First-principles data

Task: estimate the ωB97M-V//ωB97X-D3(BJ) result for gaseous V(vinyl)4 (name: tetravinylvanadium).
Answer: V 3d component of the MO hosting the attached electron after geometry relaxation of the anion 87 %, C 2p component of the MO hosting the attached electron after geometry relaxation of the anion 12 % and √⟨r²⟩ of the excess-electron orbital at the anion's equilibrium structure 1.4 angstrom